DFT results

With GGA-PBEsol, we obtain for I at the Cl position (site 1 of 2) in Cs2NiBrCl5 in I4mm, tetragonal (doped with 5% iodine) (remark: doubtful) a R(589 nm) of 6.426 % and an index of refraction n for 589 nm light of 1.415.

Calculations on C15 ZrMo2 in Fd-3m with MS-PBEl yield a R(589 nm) of 65.10 %, an index of refraction n for 589 nm light of 4.297, a k (589 nm) of 4.603, an index of refraction n for 193 nm light of 1.050 and a k (193 nm) of 2.832.

With r²SCAN, we obtain for BaIrO3 in P63mc a R(589 nm) of 12.42 %, an index of refraction n for 589 nm light of 2.087, a k (589 nm) of 0.047 and an index of refraction n for 193 nm light of 1.844.

With rev-vdW-DF2, we obtain for Pt at the Ge position in GeS2 (germanium disulfide) in P42/nmc, tetragonal (sublattice concentration 1/8) a R(589 nm) of 27.33 %, an index of refraction n for 589 nm light of 2.878, a k (589 nm) of 0.896 and an index of refraction n for 193 nm light of 1.922.

With MVS, we obtain for Bi at the Al position in intermetallic RuAl2 in I4/mmm, tetragonal (sublattice concentration 1/18) a R(589 nm) of 40.30 %, an index of refraction n for 589 nm light of 4.308, a k (589 nm) of 0.830, an index of refraction n for 193 nm light of 2.231 and a k (193 nm) of 2.622.

With HSE06+BSE, we obtain for wurtzite beryllium selenide in P63mc, hexagonal a R(589 nm) of 19.69 % and an index of refraction n for 589 nm light of 2.595.

With GGA-PBEsol, we obtain for CsHg2TlTe2Se2 in C2 (remark: doubtful: two programs disagree under PBEsol) a R(589 nm) of 34.37 %, an index of refraction n for 589 nm light of 3.357 and a k (589 nm) of 1.216.

With LDA, we obtain for the titanium phosphide Ti4P5 in I4/m, tetragonal a R(589 nm) of 52.13 %, an index of refraction n for 589 nm light of 3.626, a k (589 nm) of 2.984, an index of refraction n for 193 nm light of 1.528 and a k (193 nm) of 2.078.